Q: What does DFT-PBEsol give for B2 PtTi in Pm-3m (remark: doubtful: the cell is unstable against strain in DFT)?
A: The elastic tensor component C11 is 166.5 GPa, the elastic tensor component C12 is 222.8 GPa and the elastic tensor component C44 is 56.96 GPa.

Q: What does DFT-PBEsol give for ordered CoSi0.5Ge0.5 in P4/mmm (+1% [110] uniaxial strain)?
A: The atomic volume is 11.3 Å^3/atom.